We ran DFT-PBE on neutral hafnium on the niobium site (Hf(Nb)) in ordered Hf0.5Zr0.5NbO4 [P422, tetragonal] (24-site supercell) and found that its mean outward shift of the defect site's first shell of neighbours is 0.033 Å and its largest shift of a host atom is 0.075 Å.
When neutral tin on the selenium site (Sn(Se)) (site 2 of 3) in ordered SnS0.5Se1.5 [Pm, monoclinic] (24-site supercell) is calculated with PBE+D3(BJ), the mean outward shift of the defect site's first shell of neighbours is 0.052 Å and the largest shift of a host atom is 0.611 Å.